{"compound": "one Cl atom + pristine 1L-MoS₂ (1H phase, no substrate)", "system": "transition-state structure for through-plane transport", "method": "r2SCAN+rVV10", "remark": "bonds of the sheet break open; new bonds form within the sheet", "harmonic wavenumber ν̃ of the highest-frequency guest mode (rigid membrane) [cm⁻¹]": 366, "harmonic vib. freq. of the guest (2nd highest, frozen host) [cm⁻¹]": 235, "3rd highest guest harmonic frequency in the rigid-membrane approximation [cm⁻¹]": 193}
{"compound": "one Se atom on free-standing graphene with a six-atom hole (one ring) whose 6 rim atoms each carry one H", "system": "at the transition state for passing through", "method": "r2SCAN+rVV10", "harmonic wavenumber ν̃ of the highest-frequency guest mode (rigid membrane) [cm⁻¹]": 237, "harmonic vib. freq. of the guest (2nd highest, frozen host) [cm⁻¹]": 143}